Computed values

Compound & Space group & Case & Theory & Remark & E_f [eV] \\
\hline
TiWP2 & P-3m1 & neutral Ti-on-W antisite, 36-atom cell, from the pure elements & PBEsol & - & -1.3 \\
orthorhombic GaFe14Ge & Cmmm & neutral vacant iron site (site 2 of 6), relative to the pure elements, supercell of 32 atoms & r2SCAN+rVV10 & - & 2.2 \\
monoclinic CaAsN & P2_1/m & neutral vacant nitrogen site, relative to the pure elements, supercell of 48 atoms & PBEsol+D3(BJ) & doubtful: it includes the strain energy of another functional's geometry & 0.9 \\
KTiS2 & R3m & neutral K vacancy, 28-atom cell, from the pure elements & r2SCAN+D3(BJ) & - & 1.0 \\
Ti2WNb2C5 & R3m & neutral Ti vacancy (site 2 of 2), 40-atom cell, from the pure elements & PBEsol & - & 7.1 \\
monoclinic Ta3Ti3Ge4 & C2 & neutral vacant titanium site (site 1 of 2), relative to the pure elements, supercell of 30 atoms & PBEsol & - & 3.1 \\
hexagonal Al2GaP3 & P6_3mc & neutral vacant gallium site, relative to the pure elements, supercell of 36 atoms & HSE06 & doubtful: it includes the strain energy of another functional's geometry & 5.4 \\
trigonal Nb2TaN3 & P-3m1 & neutral vacant tantalum site, relative to the pure elements, supercell of 48 atoms & r2SCAN+SOC & doubtful: it includes the strain energy of another functional's geometry & 1.6 \\
orthorhombic Al2Ga3B3P8 & P222 & neutral interstitial oxygen atom, relative to the pure elements, supercell of 32 atoms & LDA & doubtful: it includes the strain energy of another functional's geometry & -2.8 \\
triclinic ReK3C4N4O2 & P-1 & neutral vacant carbon site (site 2 of 2), relative to the pure elements, supercell of 28 atoms & PBEsol & - & 1.4 \\
tetragonal Au8Ni4Ba & I4/mmm & neutral nickel on the gold site (10-fold site), relative to the pure elements, supercell of 26 atoms & r2SCAN & - & 0.7 \\
tetragonal B3N2As & I-4m2 & neutral native nitrogen interstitial, relative to the pure elements, supercell of 30 atoms & LAK & doubtful: it includes the strain energy of another functional's geometry & 1.7 \\
tetragonal Cr2SnTe4 & I4_1/amd & neutral vacant tin site, relative to the pure elements, supercell of 28 atoms & MS0 & doubtful: it includes the strain energy of another functional's geometry & -0.2 \\
rhombohedral Sc4Y3N7 & R-3m & neutral vacant yttrium site (site 1 of 2), relative to the pure elements, supercell of 42 atoms & HSE06 & doubtful: it includes the strain energy of another functional's geometry & 10.2 \\
MgScNi4 & F-43m & neutral Mg vacancy, 24-atom cell, from the pure elements & r2SCAN & - & 1.9 \\
LaZnF5 & C2/c & neutral Zn interstitial, 28-atom cell, from the pure elements & r2SCAN & - & 1.8 \\
trigonal Ga6PAs2Sb3 & P3m1 & neutral antimony on the arsenic site (site 1 of 2), relative to the pure elements, supercell of 36 atoms & PET-OMat-S (machine-learned potential) & - & 0.3 \\
orthorhombic ordered V2Hf0.5Ti0.5O5 & Amm2 & neutral vacant oxygen site (next to 2 Ti and 2 V), relative to the pure elements, supercell of 48 atoms & r2SCAN & - & 5.8 \\
In7As2Sb5 & C2/m & neutral Sb-on-As antisite, 42-atom cell, from the pure elements & r2SCAN & - & 0.2 \\
Cd6SeTe5 & P1 & neutral Te vacancy (site 4 of 5), 24-atom cell, from the pure elements & rev-vdW-DF2 & doubtful: it includes the strain energy of another functional's geometry & 2.2 \\
tetragonal Pt12ScMg3 & P4/mmm & neutral magnesium on the platinum site (site 3 of 5), relative to the pure elements, supercell of 32 atoms & SevenNet-l3i5 (machine-learned potential) & - & -0.7 \\
MgPd2Ag & P4/mmm & neutral Mg vacancy, 32-atom cell, from the pure elements & PET-OMAD-S (machine-learned potential) & - & 3.2 \\
monoclinic IrRuY4 & C2/c & neutral vacant yttrium site (4-fold site), relative to the pure elements, supercell of 24 atoms & BEEF-vdW & doubtful: it includes the strain energy of another functional's geometry & 2.0 \\
cubic PdIrCa6Sr2 & Fm-3m & neutral interstitial nitrogen atom, relative to the pure elements, supercell of 40 atoms & PET-OMAD-S (machine-learned potential) & - & -1.8 \\